Computed values

crystal; space group; functional; remark; result; experiment
BeHf₂P₂; P6₃/mmc, No. 194; DFT (r2SCAN); -; bulk modulus 156 GPa; -
TiNiAs; P63mc; DFT (r2SCAN); -; bulk modulus 144 GPa; -
Ir₂LaB₂; Fddd, No. 70; DFT (r2SCAN); -; "density 11.80 g/cm³; energy above competing phases -63 meV/atom; cohesive energy 6.96 eV/atom; states at Fermi level 0.41 per eV per atom"; -
Li₃SiBO₅; P2₁, No. 4; hybrid DFT (HSE06); -; theoretical band gap 8.14 eV; -
Mg₂SI₂; P3m1, No. 156; r2SCAN+D3; -; net magnetic moment 0.00 μB per atom; -
MnNaSi₂O₆ clinopyroxene; -; r2SCAN+U; -; density 3.59 g/cm³; density 3.61 g/cm³ (namansilite (pyroxene))
CaAgP; Pnma; r2SCAN with spin-orbit coupling; -; "spin splitting at the valence edge in r2SCAN 0.000 meV; Rashba coefficient of the valence edge in r2SCAN 0.00 eV Å; spin splitting at the conduction edge in r2SCAN 0.000 meV; Rashba coefficient of the conduction edge in r2SCAN 0.00 eV Å; valley splitting of the valence edge in r2SCAN 0.000 meV"; -
Os₂Ru₂Cr; P6₃/mmc, No. 194; DFT (r2SCAN); -; formation energy 0.07 eV per atom; -
RbRu2O4F3; Cm; r2SCAN+rVV10; -; "largest atomic moment 1.13 μB; magnetisation 0.00 T; lead of parallel spins over the best other order -225 meV per magnetic atom"; -
Bi₂AuLa; P4/nmm, No. 129; r2SCAN+rVV10; -; volume 27.6 Å³ per atom; -
Mn₂TiN; P4/mmm, No. 123; r2SCAN+rVV10; the magnetic order is undecided; net magnetic moment 0.00 μB per atom; -
KHS; P4/nmm, No. 129; hybrid DFT (HSE06); -; theoretical least direct gap 4.53 eV; -
CoNi2B3; Cmcm; DFT (r2SCAN); -; "largest atomic moment 0.37 μB; magnetisation 0.00 T; size of the spin polarisation at Fermi level 0.0 %; lead of parallel spins over the best other order -4 meV per magnetic atom"; -
sulvanite-type Cu3NbS4; P-43m; hybrid DFT (HSE06); -; theoretical band gap 2.68 eV; -
Ag3Cu2F7; Cmmm; DFT (r2SCAN); -; formation energy -1.47 eV per atom; -
As₂Te₁₂Cl₄; C2, No. 5; r2SCAN+D4; -; net magnetic moment 0.00 μB per atom; -
ThNa₂F₆; Immm, No. 71; DFT (r2SCAN); -; formation energy -3.81 eV per atom; -
PtMn₃C; P4/mmm, No. 123; DFT (r2SCAN); the magnetic order is undecided; "largest atomic moment 3.39 μB; magnetisation 0.00 T; size of the spin polarisation at Fermi level 0.0 %; lead of parallel spins over the best other order -133 meV per magnetic atom"; -
ScY₃H₄; P-43m, No. 215; DFT (r2SCAN); -; net magnetic moment 0.16 μB per atom; -
AlCs₂F₅; P4/mmm, No. 123; DFT (r2SCAN); -; theoretical band gap 6.92 eV; -
CaMn4Fe3O12; Im-3; r2SCAN+U; -; formation energy -1.91 eV per atom; -
LiLuO2; Pbca; hybrid DFT (HSE06); -; volume 11.7 Å³ per atom; -
BiSrO₂Cl; Cmcm, No. 63; r2SCAN+rVV10; -; volume 19.6 Å³ per atom; -
ZnCrF4; C2/m; r2SCAN+U; -; volume 12.2 Å³ per atom; -